First-principles data

SrTeSO6 (space group R3) | PBEsol (remark: doubtful: it includes the strain energy of another functional's geometry) | ΔE_mix vs. R3 SrS₂O₆ and R3 SrTe₂O₆: 226.4 meV per atom